First-principles data

hybrid DFT (HSE06) run on YSc₂InAlN₅ (Imm2) finished: calculated VBM–CBM gap = 1.87 eV
PBE+D3(BJ) run on In₂AlPAs₂(010) surface (Cm), d_slab = 8.3 Å finished: calculated VBM–CBM gap = 1.23 eV
rSCAN run on MgZnSnSe₄ (Aem2) finished: calculated VBM–CBM gap = 1.62 eV
HSE06@PBE run on Ga₂AlP₂Sb, slab model of the (112̄0) surface, ~8 Å thick, indexed on the ordered crystal's axes, outermost Sb replaced by Bi finished: calculated VBM–CBM gap = 1.41 eV